Calculated properties

We ran DFT (r2SCAN) on the (01-11) face of Rb2NbF6 (space group P-3m1, trigonal) (2 F termination above F, from the bulk band edges) and found that its EA is 2.89 eV.